Q: What does r2SCAN meta-GGA give for Co6TaMg (space group P4/mmm)?
A: The formation energy from the elements is 0.06 eV atom⁻¹.

Q: What does DFT (PBEsol) give for GaAu2S3 (space group Cc)?
A: The formation energy from the elements is -0.19 eV atom⁻¹.

Task: estimate the DFT-LDA result for GaZnAg6 (space group P4/mmm).
Answer: formation energy from the elements -0.03 eV atom⁻¹

Task: estimate the SevenNet-0 (machine-learned potential) result for MgSc3O (space group Cmcm) (remark: doubtful: it relaxed to a cell whose proportions differ from the given one's by over 8%).
Answer: formation energy from the elements -1.28 eV atom⁻¹

Q: What does SevenNet-0 (machine-learned potential) give for In2NiIr2Hf3Mg (space group Amm2) (remark: doubtful: it relaxed to a cell whose proportions differ from the given one's by over 8%)?
A: The formation energy from the elements is -0.56 eV atom⁻¹.

Q: What does r2SCAN meta-GGA give for Bi2CoSr3O9 (space group P-3m1)?
A: The formation energy from the elements is -1.89 eV atom⁻¹.

Task: estimate the r2SCAN meta-GGA result for Al3PtNb2 (space group R-3m).
Answer: formation energy from the elements -0.75 eV atom⁻¹

Task: estimate the PET-MAD-S 1.6 (machine-learned potential) result for CaGa2Te4 (space group P-42m).
Answer: formation energy from the elements -0.72 eV atom⁻¹